Computed values

Calculations on tetragonal LaIrSi (I4₁md) with DFT-r2SCAN yield a net magnetic moment μ of 0.00 μ_B/atom.